{"formula": "Zn2TiO4", "sg": "Fd-3m", "case": "Li substituting for Zn, 1 in 8", "xc": "PBEsol", "remark": "doubtful", "total spin magnetic moment of the cell [Bohr magnetons]": 0.493, "largest atomic spin magnetic moment [Bohr magnetons]": 0.031}
{"formula": "Mg2ZrO4", "sg": "I41/amd, #141", "case": "Au_{Mg}, 1 in 8", "xc": "LDA", "remark": "doubtful", "total spin magnetic moment of the cell [Bohr magnetons]": 0.500, "largest atomic spin magnetic moment [Bohr magnetons]": 0.235}
{"formula": "KMgCl3", "sg": "P4/mbm", "case": "neutral Cl vacancy (4-fold site), 40-atom cell", "xc": "PBEsol", "total spin magnetic moment of the cell [Bohr magnetons]": 1, "largest atomic spin magnetic moment [Bohr magnetons]": 0.066}
{"formula": "tetragonal strontium titanate", "sg": "I4/mcm, #140", "case": "F_{O} (6-fold site), 1 in 24", "xc": "r2SCAN+D3(BJ)", "remark": "doubtful: the moment doesn't fit the electron count, so bands are partly filled on this k-mesh", "total spin magnetic moment of the cell [Bohr magnetons]": 0.524, "largest atomic spin magnetic moment [Bohr magnetons]": 0.074}